Computed values

crystal	space group	system	method	remark	result
amorphous In-Ga oxide (In:Ga = 2:1)	-	random atom, defect-free	r²SCAN ΔSCF	not checked against measurements; a learned potential made the glass	In 3d ⟨ΔEb⟩ over 16 sites (zero at the mean In binding energy of the film without defects) -0.07 eV; lowest In 3d core-level shift among 16 sites, relative to the mean In 3d binding energy of the defect-free film -0.43 eV; In 3d chemical shift with respect to the average In 3d binding energy in the defect-free film, highest of 16 sites 0.59 eV; In 3d XPS BE shift variability between sites (1 SD, n = 16) 0.28 eV; In 3d ⟨ΔEb⟩ over the 7 sites with bonds to 5 O (zero at the mean In binding energy of the film without defects) 0.12 eV; In 3d ⟨ΔEb⟩ over the 9 sites with bonds to 6 O (zero at the mean In binding energy of the film without defects) -0.22 eV
fluorinated (-111) surface of monoclinic HfO2 with 18.3 F atoms per nm²	-	reaction Hf(acac)2* + F* + Hacac(g) → Hf(acac)3* + HF(g) at a top Hf atom (originally bonded to 6 F; already out on the surface, 6.3 Å from its lattice site), in a rebuilt form of the surface, 1.31 nm² cell	RPBE//r²SCAN+rVV10	not checked against measurements; crowded by its periodic images; the surface has many rebuilt forms, and lower ones may exist; the surface is metastable, as it has a lower form	reaction energy for uptake of the ligand 0.99 eV
GaAs	-	vacancy–beryllium complex (VAs–BeGa), net spin 0 μB at charge +2 and 1 μB at charge +1	r2SCAN	one charge is never the lowest (negative U); such barriers missed their lab check, and real ones can be far lower	Marcus electron-capture barrier, q = +2 0.07 eV; classical hole trapping barrier from configuration-coordinate potential energy curves, defect charge +1 before capture 0.02 eV; Marcus activation energy for hole capture by the defect in charge state +1 0.02 eV
diamond cubic Si	Fd-3m	Au on Si's site next to Ge on Si's site, charge 0, spin 3/2, about C3v symmetry, nucleus: Au with 3 Si at 2.42 Å and 1 Ge at 2.52 Å, part of the defect and with the most spin	DD-PBE0 on HSE06 geometries	transition-metal guests' couplings missed their lab check; the ground state is unsure; the orbital term is left out, and may be large	¹⁹⁷Au isotropic hyperfine coupling constant -30.4 MHz; ¹⁹⁷Au hyperfine anisotropy parameter (A∥ − a_iso)/2 -0.70 MHz
VN	P-6m2, no. 187	indium diffusion by exchange with a vacancy, on V's site, paired with a vacancy of V, rich limits set by the pure elements or spontaneous vacancies, ignoring other compounds	r2SCAN	this method missed its lab check; a structure wasn't relaxed in its final electronic state; diffusion in real samples may be far faster	activation energy of diffusion with equilibrium vacancies, V-rich 6.38 eV; activation energy of diffusion with equilibrium vacancies, N-rich 3.67 eV
amorphous Al2O3 surface with an OH density of 7.2 nm⁻²	-	etch step *Al + *OH + HI(g) → *Al-I + H2O(g) (HI turning OH into H2O), 1.11 nm² cell	rev-vdW-DF2//r²SCAN+rVV10	not checked against measurements; one patch of a glass that a learned potential made; the surface is metastable, as it has a lower form	initial-state adsorption energy E_ads (negative values indicate binding) -0.42 eV; ΔE (separated reactants → separated products, best site) -0.39 eV
amorphous ternary oxide containing indium and gallium in a mole ratio of 1 to 2	-	Ga atom (bonded to 5 O at 1.87 to 1.98 Å) (the lower in coupling of 2 such), defect-free, quenched sample 7	r2SCAN	such values missed their lab check; a learned potential made the glass	⁷¹Ga QCC (C_Q) 10.2 MHz; electric-field-gradient (EFG) asymmetry η 0.67
Ti diffusion along the Σ5 (310)[001] symmetric tilt grain boundary in fcc Rh	-	-	PBEsol	the same calculation in r2SCAN missed its lab check; may depend on the cell's width	diffusion barrier of the Ti interstitial or interstitialcy along [001] 0.46 eV; diffusion barrier of the Ti interstitial or interstitialcy along [1-30] 0.50 eV